compound, space group, functional, computed widest gap near the Fermi level [eV], computed gap between filled and empty levels [eV]
AgHgSI, Pmma, sX-LDA, 2.018, 2.018